Computed values

low-density amorphous InGaZnO$_4$ (4.75 g/cm³), O atom (bonded to 1 In, 1 Ga and 1 Zn; to 2 In, 1 Ga and 1 Zn without the defect; 3.45 Å from the defect) at an O vacancy (charge +2; the missing O was bonded to 3 In and 1 Ga; nearest metals In at 2.4 Å, In at 2.6 Å, Ga at 2.7 Å, In at 3.0 Å and Zn at 3.6 Å) / r2SCAN (remark: not checked against measurements; a learned potential made the glass; the structure isn't a minimum in HSE06; includes a lasting rearrangement of the glass; without the cell's charged background, about 0.2 eV higher per unit of positive charge; with the core hole its sign may differ) / ΔE$_B$(O 1s, initial state) with respect to the pristine-film O average -0.40 eV / defect-induced initial-state shift in the O 1s binding energy of the same atom -0.29 eV